First-principles data

| compound | symmetry | case | method | remark | result |
|---|---|---|---|---|---|
| calcium tungstate | C2/c, #15 | Co on the W site, site fraction 1/4 | AK13 | - | net spin moment of the cell 3 μB; largest spin moment on one atom 1.556 μB |
| SrBi2O4 (strontium bismuth oxide) | C2/m, #12 | Na on the Sr site, site fraction 1/4 | PBEsol+SOC | - | net spin moment of the cell 0.997 μB; largest spin moment on one atom 0.296 μB; largest orbital moment on one atom, in size 0.007 μB |
| KAuTe2 (potassium gold telluride) | P4/mbm, #127 | As on the Te site, site fraction 1/16 | DFT-r2SCAN | - | net spin moment of the cell 0.999 μB; largest spin moment on one atom 0.356 μB |
| As2Ga6NP3 | Pm, #6 | neutral vacant As site (site 1 of 2), 24-atom host supercell | DFT-r2SCAN | doubtful | net spin moment of the cell 0.124 μB; largest spin moment on one atom 0.014 μB |
| CoNiCuAl3 intermetallic | P4mm, #99 | Fe on the Ni site, site fraction 1/4 | DFT-PBEsol | doubtful: two programs disagree under PBEsol | net spin moment of the cell 0.368 μB; largest spin moment on one atom 0.623 μB |
| CaNi4O8 (calcium nickel oxide) | R-3m, #166 | P on the O site (site 2 of 2), doped with 12.5% phosphorus | r2SCAN+rVV10 | - | net spin moment of the cell 1 μB |
| Al2As5BIn2 | R3m, #160 | neutral vacant In site (site 1 of 2), 40-atom host supercell | TM | doubtful: the moment doesn't fit the electron count, so bands are partly filled on this k-mesh | net spin moment of the cell 0.631 μB; largest spin moment on one atom 0.065 μB |
| AcYTl2Se4 (actinium yttrium thallium selenide) | P2/m, #10 | Hg on the Tl site (site 1 of 2), site fraction 1/8 | DFT-PBEsol | doubtful: the moment doesn't fit the electron count, so bands are partly filled on this k-mesh | net spin moment of the cell 0.659 μB; largest spin moment on one atom 0.209 μB |